Computed values

| compound | symmetry | system | theory | result |
|---|---|---|---|---|
| AuIn5S8 | F-43m | - | PET-MAD-S 1.6 (machine-learned potential) | minimum optical phonon frequency ω$_{min}$ at the Γ point (imaginary modes negative) 37.80 cm⁻¹ |
| orthorhombic CdInAlO$_4$ | Imma | ε$_{biax}$ = -2.4% in the (001) plane | DFT-PBE | largest O–ligand distance in the first coordination shell 2.240 Å; ε$_{zz}$ (z normal to the (001) plane) 2.863 % |